At the rev-vdW-DF2//r2SCAN+rVV10 level, the reaction SiF4(g) → SiF3* + F* (dissociative adsorption; SiF3 goes to the Si rest atom and F to the Si adatom) at an adatom and the nearest rest atom (bare Si and bare Si) on clean adatom-reconstructed Si(111)-2×2 (1.54 nm² cell) (remark: not checked against measurements) shows a pre-reaction adsorption energy (negative = energetically favorable) of -0.26 eV and an E(product) − E(separated reactants) of -1.64 eV.
At the ωB97M-V//r2SCAN+rVV10 level, the etch step (*O)2SiF2 + Cl2(g) → (*O)SiClF2 + *OCl (Cl2 breaking the Si-O back bond; once the site has reacted with 1 HF) on amorphous SiO₂ film surface carrying 4.1 fluorine atoms per nm² (at a site where one Si atom starts bonded to F at 1.56, F at 1.57, O at 1.60, O at 1.60 Å, 1.45 nm² cell) (remark: not checked against measurements; one patch of a glass that a learned potential made; one site of one small amorphous model; the surface is metastable, as it has a lower form) shows an adsorption energy of the reactant in the initial state, negative when bound of -0.30 eV, an energy of the product relative to the separated reactants of 1.26 eV and a product energy relative to the isolated reactants, at the most favourable site found of 0.98 eV.